DFT results

[LDA] cristobalite-type NOP (space group I2_12_12_1): lowest ω_opt(Γ) (< 0 if imaginary) = 221.9 cm⁻¹, orientationally averaged electronic relative permittivity εr,∞ = 3.220, orientationally averaged refractive index in the long-wavelength limit = 1.794
[optB86b-vdW] AuSrZn (space group Imma): density of states N(E) averaged over approximately EF ± 0.2 eV = 0.614 states/eV per atom